DFT results

compound  symmetry  case  method  remark  d_Bi–Si (4 nearest Si) [Å]  Bi–Si bond-stretching force constant (4 nearest Si neighbours) [eV/Å²]
zinc-blende GeSi  #216  Bi at the Ge position, ordered structure, +1 charge state  DFT-HSE06  -  2.62  7.4
diamond cubic Si  Fd-3m  Bi on Si's site, charge +1  DFT-HSE06  from a small supercell, whose images affect the defect strongly  2.61  7.7